Compound; Symmetry; Case; Functional; Theoretical band gap [eV]
CdMg4SSe4; Imm2; -; HSEsol; 3.06
Ga3P2As; P-4m2; +0.75% uniaxial strain along [100]; PBE0@PBE; 2.70